DFT results

compound  space group  case  method  substitution energy [eV]
Bi2OS2  Cmme  S-site As (4-fold site), 1 out of 12  rVV10  1.82